Crystal & Symmetry & System & Method & Remark & Result & measured \\
\hline
CaTi4S8 & R-3m & +2% uniaxial strain along [11-20] & rSCAN & - & density of states within about 0.4 eV of the Fermi level 0.468 states/eV per atom & - \\
monoclinic CoNiCu & C2 & -1.5% biaxial strain in the (010) plane & DFT (PBEsol) & doubtful & energy relative to the unstrained cell 6.025 meV/atom & - \\
Zn3SSeTe & P3m1 & - & PET-OMat-S (machine-learned potential) & - & lowest optical phonon at the zone centre (negative if imaginary) 30.14 cm⁻¹ & - \\
NiO & R-3m & +2.4% uniaxial strain along [0001] & DFT (PBEsol) & - & lattice constant a 2.896 Å; lattice constant c 7.260 Å; density 7.054 g/cm³; mean distance to the nearest neighbour 2.064 Å; shortest distance from Ni to its first shell of neighbours 2.064 Å; longest distance from Ni to its first shell of neighbours 2.064 Å & unstrained NiO (NaCl type, rhombohedrally distorted, R-3m): a = 4.18 Å; unstrained NiO (trigonal, R-3m): density 6.79 g/cm³ (296 K, X-ray density) \\
orthorhombic HfTa & Cmmm & on the lattice of HfZr & DFT (PBE) & - & density of states within about 0.2 eV of the Fermi level 1.815 states/eV per atom & - \\
AlB2P3 & P3m1 & +1% uniaxial strain along [0001], other dimensions held & GLLB-SC & - & calculated band gap 0.6 eV & - \\
hexagonal HfWN2 & P-6m2 & +1.2% uniaxial strain along [0001] & DFT (PBEsol) & - & mean transverse strain -0.248 % & - \\
Ag & - & - & DFT-LDA & - & density of states within about 0.2 eV of the Fermi level 0.256 states/eV per atom; mean Fermi velocity 14.47 10⁵ m/s & - \\